DFT results

compound, system, method, average B-Cl bond distance [angstrom], average B-N bond distance [angstrom], shortest intermolecular B···H distance [angstrom], shortest intermolecular C···B distance [angstrom], shortest intermolecular C···H distance [angstrom]
solid C7H21B3ClN5 (SMILES CN(C)B1N(C)B(Cl)N(C)B(N(C)C)N1C), 4 formula units per primitive cell of the P21/c molecular crystal, rev-vdW-DF2, 1.812, 1.446, 2.76, 3.46, 2.77